DFT results

rSCAN gives a (010)-oriented surface of Mo1 W5 (Cmmm, #65) (9.0 Å film) an E_vac − E_F of 4.92 eV.